{"formula": "GaMe3 adsorbed on bare tetragonal SrTiO3(001), TiO2-ended", "case": "coverage 0.83 per nm², intact", "xc": "r2SCAN+rVV10", "remark": "the real surface's reconstruction is left out", "E_def,surf [eV]": 0.37, "E_def(adsorbate) [eV]": 0.76, "adsorbate-surface interaction energy relative to the deformed fragments [eV]": -2.69, "change in nonlocal dispersion energy on adsorption [eV]": -0.47}
{"formula": "BCl₃ on H-terminated Ge(110), all top-layer Ge dangling bonds capped by H", "case": "coverage 0.74 per nm², intact", "xc": "r2SCAN+rVV10", "E_def,surf [eV]": 0.01, "E_def(adsorbate) [eV]": 0.00, "adsorbate-surface interaction energy relative to the deformed fragments [eV]": -0.29, "change in nonlocal dispersion energy on adsorption [eV]": -0.20, "change in zero-point energy upon adsorption [eV]": 0.01, "highest harmonic wavenumber of the adsorbate [cm^-1]": 942}
{"formula": "BCl₃ on clean RuO₂(110)", "case": "coverage 0.85 per nm², intact", "xc": "r2SCAN+rVV10", "remark": "the slab's magnetism is unchecked; the slab's magnetism is probably much exaggerated; at best metastable, as a reacted form is lower in r2SCAN+rVV10", "E_def,surf [eV]": 0.98, "E_def(adsorbate) [eV]": 2.01, "adsorbate-surface interaction energy relative to the deformed fragments [eV]": -4.70, "change in nonlocal dispersion energy on adsorption [eV]": -0.52, "change in zero-point energy upon adsorption [eV]": 0.04, "highest harmonic wavenumber of the adsorbate [cm^-1]": 894}
{"formula": "adsorbed CF₂ on bare Re(0001)", "case": "coverage 0.95 per nm², intact", "xc": "r2SCAN+rVV10", "remark": "at best metastable, as a reacted form is lower in r2SCAN+rVV10", "E_def,surf [eV]": 0.26, "E_def(adsorbate) [eV]": 0.62, "adsorbate-surface interaction energy relative to the deformed fragments [eV]": -3.59, "change in nonlocal dispersion energy on adsorption [eV]": -0.26, "change in zero-point energy upon adsorption [eV]": 0.03, "highest harmonic wavenumber of the adsorbate [cm^-1]": 1031}
{"formula": "PH₃ on H-terminated 4H-SiC(0001̄), all top-layer C dangling bonds capped by H", "case": "coverage 1.02 per nm², intact", "xc": "r2SCAN+rVV10", "E_def,surf [eV]": 0.00, "E_def(adsorbate) [eV]": 0.00, "adsorbate-surface interaction energy relative to the deformed fragments [eV]": -0.15, "change in nonlocal dispersion energy on adsorption [eV]": -0.11, "change in zero-point energy upon adsorption [eV]": 0.02, "highest harmonic wavenumber of the adsorbate [cm^-1]": 2399}
{"formula": "pyridine adsorbed on GaN(0001), with three Cl for every four top Ga atoms", "case": "coverage 0.95 per nm², intact", "xc": "r2SCAN+rVV10", "remark": "the slab has an unscreened polarization field", "E_def,surf [eV]": 0.01, "E_def(adsorbate) [eV]": 0.00, "adsorbate-surface interaction energy relative to the deformed fragments [eV]": -0.40, "change in nonlocal dispersion energy on adsorption [eV]": -0.26}
{"formula": "ZnEt2 adsorbed on bare tetragonal W2N(001), of the β-Mo2N type", "case": "coverage 0.68 per nm², intact", "xc": "r2SCAN+rVV10", "remark": "the surface is metastable, as it has a lower form; at best metastable, as a reacted form is lower in r2SCAN+rVV10", "E_def,surf [eV]": 0.23, "E_def(adsorbate) [eV]": 0.92, "adsorbate-surface interaction energy relative to the deformed fragments [eV]": -3.72, "change in nonlocal dispersion energy on adsorption [eV]": -0.68}
{"formula": "PH₃ on clean ZrN(100)", "case": "coverage 0.73 per nm², intact", "xc": "r2SCAN+rVV10", "remark": "the program warned about an electronic state", "E_def,surf [eV]": 0.05, "E_def(adsorbate) [eV]": 0.02, "adsorbate-surface interaction energy relative to the deformed fragments [eV]": -0.84, "change in nonlocal dispersion energy on adsorption [eV]": -0.19, "change in zero-point energy upon adsorption [eV]": 0.05, "highest harmonic wavenumber of the adsorbate [cm^-1]": 2372}
{"formula": "CO adsorbed on AlN(10-10), with one NH2 on each top Al and one H on each top N", "case": "coverage 1.08 per nm², intact", "xc": "r2SCAN+rVV10", "E_def,surf [eV]": 0.01, "E_def(adsorbate) [eV]": 0.00, "adsorbate-surface interaction energy relative to the deformed fragments [eV]": -0.18, "change in nonlocal dispersion energy on adsorption [eV]": -0.10, "change in zero-point energy upon adsorption [eV]": 0.02, "highest harmonic wavenumber of the adsorbate [cm^-1]": 2174}
{"formula": "MoF₆ adsorbed at the a-HfO₂ surface with an F density of 6.7 per nm²", "case": "coverage 0.84 per nm², intact", "xc": "r2SCAN+rVV10", "remark": "one small patch, and a learned potential made the glass; the surface is metastable, as it has a lower form; a bond of the surface opens", "E_def,surf [eV]": 5.10, "E_def(adsorbate) [eV]": 4.10, "adsorbate-surface interaction energy relative to the deformed fragments [eV]": -10.92, "change in nonlocal dispersion energy on adsorption [eV]": -0.45}
{"formula": "aniline adsorbed on fluorinated α-Al2O3(1-102), with 8.2 terminal F and 8.2 bridging F per nm²", "case": "coverage 0.82 per nm², intact", "xc": "r2SCAN+rVV10", "remark": "the surface is metastable, as it has a lower form; a bond of the surface opens", "E_def,surf [eV]": 1.38, "E_def(adsorbate) [eV]": 0.13, "adsorbate-surface interaction energy relative to the deformed fragments [eV]": -3.98, "change in nonlocal dispersion energy on adsorption [eV]": -0.41}
{"formula": "adsorbed SF₆ on bare Pd(111)", "case": "coverage 0.95 per nm², intact", "xc": "r2SCAN+rVV10", "E_def,surf [eV]": 0.00, "E_def(adsorbate) [eV]": 0.00, "adsorbate-surface interaction energy relative to the deformed fragments [eV]": -0.33, "change in nonlocal dispersion energy on adsorption [eV]": -0.25}
{"formula": "MeOH adsorbed on amorphous Si3N4 with 4.3 F and 4.3 NH per nm²", "case": "coverage 0.86 per nm², intact", "xc": "r2SCAN+rVV10", "remark": "one small patch, and a learned potential made the glass; the surface is metastable, as it has a lower form", "E_def,surf [eV]": 0.57, "E_def(adsorbate) [eV]": 0.05, "adsorbate-surface interaction energy relative to the deformed fragments [eV]": -1.33, "change in nonlocal dispersion energy on adsorption [eV]": -0.18, "change in zero-point energy upon adsorption [eV]": 0.09, "highest harmonic wavenumber of the adsorbate [cm^-1]": 3191}
{"formula": "NH₂ adsorption complex on graphite(0001)", "case": "coverage 0.77 per nm², intact", "xc": "r2SCAN+rVV10", "E_def,surf [eV]": 0.00, "E_def(adsorbate) [eV]": 0.00, "adsorbate-surface interaction energy relative to the deformed fragments [eV]": -0.16, "change in nonlocal dispersion energy on adsorption [eV]": -0.09, "change in zero-point energy upon adsorption [eV]": 0.04, "highest harmonic wavenumber of the adsorbate [cm^-1]": 3444}
{"formula": "ZrCl₄ on the clean rutile GeO₂(110) surface", "case": "coverage 0.93 per nm², intact", "xc": "r2SCAN+rVV10", "E_def,surf [eV]": 2.04, "E_def(adsorbate) [eV]": 3.02, "adsorbate-surface interaction energy relative to the deformed fragments [eV]": -7.44, "change in nonlocal dispersion energy on adsorption [eV]": -0.67, "change in zero-point energy upon adsorption [eV]": 0.05, "highest harmonic wavenumber of the adsorbate [cm^-1]": 397}